Calculated properties

1. the gas-phase protolysis Ni(acac)2 + HN(CH3)2 → Ni(N(CH3)2)(acac) + Hacac, Hacac: acetylacetone (enol), acac: acetylacetonate: collision-limit rate theory on PW6B95-D3(BJ)//ωB97X-D3(BJ) (remark: the same calculation in ωB97M-V missed its lab check on rates; no saddle was found, and the real rate may be far lower; a ground state's spin is unsure) log10 of the upper-bound bimolecular rate constant in cm³/(molecule·s) at 100 °C (high-pressure limit) -24.0, log10 of the upper-bound bimolecular rate constant in cm³/(molecule·s) at 200 °C (high-pressure limit) -20.7, log10 of the upper-bound bimolecular rate constant in cm³/(molecule·s) at 300 °C (high-pressure limit) -18.5, log10 of the upper-bound bimolecular rate constant in cm³/(molecule·s) at 400 °C (high-pressure limit) -17.0
2. abstraction reaction Ta(CH3)3Cl2 + SiCl3 → Ta(CH3)3Cl + SiCl4 in the gas phase: collision-limit rate theory on CCSD(T)//ωB97X-D3(BJ) (remark: not checked against measurements; no saddle was found, and the real rate may be far lower; a second search found a slower path, over a saddle; strong spin-orbit coupling is left out) log10 of the upper-bound bimolecular rate constant in cm³/(molecule·s) at 100 °C (high-pressure limit) -9.6, log10 of the upper-bound bimolecular rate constant in cm³/(molecule·s) at 200 °C (high-pressure limit) -9.6, log10 of the upper-bound bimolecular rate constant in cm³/(molecule·s) at 300 °C (high-pressure limit) -9.5, log10 of the upper-bound bimolecular rate constant in cm³/(molecule·s) at 400 °C (high-pressure limit) -9.5
3. exchange reaction TiH2Br2(g) + AlH3(g) → TiH3Br(g) + AlH2Br(g): collision-limit rate theory on r2SCAN-D4//ωB97X-D3(BJ) (remark: not checked against measurements; no saddle was found, and the real rate may be far lower; the pair may lose H2 instead; one step's saddle wasn't found in DFT; the pair may be trapped as a complex) log10 of the upper-bound bimolecular rate constant in cm³/(molecule·s) at 100 °C (high-pressure limit) -16.3, log10 of the upper-bound bimolecular rate constant in cm³/(molecule·s) at 200 °C (high-pressure limit) -14.7, log10 of the upper-bound bimolecular rate constant in cm³/(molecule·s) at 300 °C (high-pressure limit) -13.6, log10 of the upper-bound bimolecular rate constant in cm³/(molecule·s) at 400 °C (high-pressure limit) -12.8
4. gas-phase reaction of InCl3 with Al(N(CH3)2)3 giving In(N(CH3)2)Cl2 and Al(N(CH3)2)2Cl by ligand exchange: collision-limit rate theory on ωB97M-V//ωB97X-D3(BJ) (remark: not checked against measurements; no saddle was found, and the real rate may be far lower; the pair may be trapped as a complex) log10 of the upper-bound bimolecular rate constant in cm³/(molecule·s) at 100 °C (high-pressure limit) -9.8, log10 of the upper-bound bimolecular rate constant in cm³/(molecule·s) at 200 °C (high-pressure limit) -9.7, log10 of the upper-bound bimolecular rate constant in cm³/(molecule·s) at 300 °C (high-pressure limit) -9.6, log10 of the upper-bound bimolecular rate constant in cm³/(molecule·s) at 400 °C (high-pressure limit) -9.6
5. gas-phase abstraction Mo((CH3)3CN)2(N(CH3)2)2 + OH → Mo((CH3)3CN)2(CH3NCH2)(N(CH3)2) + H2O: collision theory for hard spheres 5 Å across (remark: not checked against measurements; no saddle was found, and the real rate may be far lower) log10 of the upper-bound bimolecular rate constant in cm³/(molecule·s) at 100 °C (high-pressure limit) -9.3, log10 of the upper-bound bimolecular rate constant in cm³/(molecule·s) at 200 °C (high-pressure limit) -9.2, log10 of the upper-bound bimolecular rate constant in cm³/(molecule·s) at 300 °C (high-pressure limit) -9.2, log10 of the upper-bound bimolecular rate constant in cm³/(molecule·s) at 400 °C (high-pressure limit) -9.1
6. In(CH3O)2Cl + CH3OH → In(CH3O)3 + HCl (gas-phase protonolysis): collision-limit rate theory on PBE0-D3(BJ)//ωB97X-D3(BJ) (remark: the same calculation in ωB97M-V missed its lab check on rates; no saddle was found, and the real rate may be far lower) log10 of the upper-bound bimolecular rate constant in cm³/(molecule·s) at 100 °C (high-pressure limit) -24.2, log10 of the upper-bound bimolecular rate constant in cm³/(molecule·s) at 200 °C (high-pressure limit) -21.3, log10 of the upper-bound bimolecular rate constant in cm³/(molecule·s) at 300 °C (high-pressure limit) -19.4, log10 of the upper-bound bimolecular rate constant in cm³/(molecule·s) at 400 °C (high-pressure limit) -18.1
7. exchange reaction GaH2(C2H5)(g) + AlH3(g) → GaH3(g) + AlH2(C2H5)(g): collision-limit rate theory on PBE0-D3(BJ)//ωB97X-D3(BJ) (remark: not checked against measurements; no saddle was found, and the real rate may be far lower; the pair may be trapped as a complex) log10 of the upper-bound bimolecular rate constant in cm³/(molecule·s) at 100 °C (high-pressure limit) -9.4, log10 of the upper-bound bimolecular rate constant in cm³/(molecule·s) at 200 °C (high-pressure limit) -9.3, log10 of the upper-bound bimolecular rate constant in cm³/(molecule·s) at 300 °C (high-pressure limit) -9.3, log10 of the upper-bound bimolecular rate constant in cm³/(molecule·s) at 400 °C (high-pressure limit) -9.3
8. the gas-phase ligand exchange CoCl2 + SiH3N(CH3)2 → Co(N(CH3)2)Cl + SiH3Cl: collision-limit rate theory on r2SCAN-D4//ωB97X-D3(BJ) (remark: not checked against measurements; no saddle was found, and the real rate may be far lower) log10 of the upper-bound bimolecular rate constant in cm³/(molecule·s) at 100 °C (high-pressure limit) -12.0, log10 of the upper-bound bimolecular rate constant in cm³/(molecule·s) at 200 °C (high-pressure limit) -11.3, log10 of the upper-bound bimolecular rate constant in cm³/(molecule·s) at 300 °C (high-pressure limit) -10.8, log10 of the upper-bound bimolecular rate constant in cm³/(molecule·s) at 400 °C (high-pressure limit) -10.5
9. the gas-phase ligand exchange Cu(iPr-amd) + Al(C2H5)3 → Cu(C2H5) + Al(iPr-amd)(C2H5)2, iPr-amd: N,N'-diisopropylacetamidinate: collision theory for hard spheres 5 Å across (remark: not checked against measurements; no saddle was found, and the real rate may be far lower) log10 of the upper-bound bimolecular rate constant in cm³/(molecule·s) at 100 °C (high-pressure limit) -9.6, log10 of the upper-bound bimolecular rate constant in cm³/(molecule·s) at 200 °C (high-pressure limit) -9.5, log10 of the upper-bound bimolecular rate constant in cm³/(molecule·s) at 300 °C (high-pressure limit) -9.5, log10 of the upper-bound bimolecular rate constant in cm³/(molecule·s) at 400 °C (high-pressure limit) -9.5
10. exchange reaction TiH3I(g) + BH3(g) → TiH4(g) + BH2I(g): collision-limit rate theory on PBE0-D3(BJ)//ωB97X-D3(BJ) (remark: not checked against measurements; no saddle was found, and the real rate may be far lower; the pair may be trapped as a complex) log10 of the upper-bound bimolecular rate constant in cm³/(molecule·s) at 100 °C (high-pressure limit) -26.5, log10 of the upper-bound bimolecular rate constant in cm³/(molecule·s) at 200 °C (high-pressure limit) -22.9, log10 of the upper-bound bimolecular rate constant in cm³/(molecule·s) at 300 °C (high-pressure limit) -20.5, log10 of the upper-bound bimolecular rate constant in cm³/(molecule·s) at 400 °C (high-pressure limit) -18.9
11. exchange reaction ScHCl2(g) + AlH3(g) → ScH2Cl(g) + AlH2Cl(g): collision-limit rate theory on PW6B95-D3(BJ)//ωB97X-D3(BJ) (remark: not checked against measurements; no saddle was found, and the real rate may be far lower; the pair may be trapped as a complex) log10 of the upper-bound bimolecular rate constant in cm³/(molecule·s) at 100 °C (high-pressure limit) -18.1, log10 of the upper-bound bimolecular rate constant in cm³/(molecule·s) at 200 °C (high-pressure limit) -16.0, log10 of the upper-bound bimolecular rate constant in cm³/(molecule·s) at 300 °C (high-pressure limit) -14.7, log10 of the upper-bound bimolecular rate constant in cm³/(molecule·s) at 400 °C (high-pressure limit) -13.7
12. exchange reaction HfI4(g) + Ga(CH3)3(g) → Hf(CH3)I3(g) + Ga(CH3)2I(g): collision-limit rate theory on PBE0-D3(BJ)//ωB97X-D3(BJ) (remark: not checked against measurements; no saddle was found, and the real rate may be far lower) log10 of the upper-bound bimolecular rate constant in cm³/(molecule·s) at 100 °C (high-pressure limit) -10.4, log10 of the upper-bound bimolecular rate constant in cm³/(molecule·s) at 200 °C (high-pressure limit) -10.0, log10 of the upper-bound bimolecular rate constant in cm³/(molecule·s) at 300 °C (high-pressure limit) -9.8, log10 of the upper-bound bimolecular rate constant in cm³/(molecule·s) at 400 °C (high-pressure limit) -9.7
13. protolytic cleavage of a ligand from ScBr3 by (CH3)2NNH2 yielding Sc(CH3N(CH3)NH)Br2 and HBr in the gas phase: collision-limit rate theory on ωB97M-V//ωB97X-D3(BJ) (remark: this method missed its lab check on rates; no saddle was found, and the real rate may be far lower; the pair may be trapped as a complex) log10 of the upper-bound bimolecular rate constant in cm³/(molecule·s) at 100 °C (high-pressure limit) -11.5, log10 of the upper-bound bimolecular rate constant in cm³/(molecule·s) at 200 °C (high-pressure limit) -11.3, log10 of the upper-bound bimolecular rate constant in cm³/(molecule·s) at 300 °C (high-pressure limit) -11.1, log10 of the upper-bound bimolecular rate constant in cm³/(molecule·s) at 400 °C (high-pressure limit) -11.0
14. exchange reaction Ti(CH3)F3(g) + Al(CH3)3(g) → Ti(CH3)2F2(g) + Al(CH3)2F(g): collision-limit rate theory on PBE0-D3(BJ)//ωB97X-D3(BJ) (remark: not checked against measurements; no saddle was found, and the real rate may be far lower) log10 of the upper-bound bimolecular rate constant in cm³/(molecule·s) at 100 °C (high-pressure limit) -10.1, log10 of the upper-bound bimolecular rate constant in cm³/(molecule·s) at 200 °C (high-pressure limit) -9.8, log10 of the upper-bound bimolecular rate constant in cm³/(molecule·s) at 300 °C (high-pressure limit) -9.7, log10 of the upper-bound bimolecular rate constant in cm³/(molecule·s) at 400 °C (high-pressure limit) -9.6
15. exchange reaction Ni(CH2CHCH2)2(g) + Ga(CH3)3(g) → Ni(CH2CHCH2)(CH3)(g) + Ga(CH2CHCH2)(CH3)2(g): collision-limit rate theory on r2SCAN-D4//ωB97X-D3(BJ) (remark: not checked against measurements; no saddle was found, and the real rate may be far lower) log10 of the upper-bound bimolecular rate constant in cm³/(molecule·s) at 100 °C (high-pressure limit) -29.5, log10 of the upper-bound bimolecular rate constant in cm³/(molecule·s) at 200 °C (high-pressure limit) -24.8, log10 of the upper-bound bimolecular rate constant in cm³/(molecule·s) at 300 °C (high-pressure limit) -21.7, log10 of the upper-bound bimolecular rate constant in cm³/(molecule·s) at 400 °C (high-pressure limit) -19.5
16. ScCl3 + PH3 → Sc(PH2)Cl2 + HCl (gas-phase protonolysis): collision-limit rate theory on PW6B95-D3(BJ)//ωB97X-D3(BJ) (remark: the same calculation in ωB97M-V missed its lab check on rates; no saddle was found, and the real rate may be far lower) log10 of the upper-bound bimolecular rate constant in cm³/(molecule·s) at 100 °C (high-pressure limit) -30.2, log10 of the upper-bound bimolecular rate constant in cm³/(molecule·s) at 200 °C (high-pressure limit) -25.5, log10 of the upper-bound bimolecular rate constant in cm³/(molecule·s) at 300 °C (high-pressure limit) -22.4, log10 of the upper-bound bimolecular rate constant in cm³/(molecule·s) at 400 °C (high-pressure limit) -20.3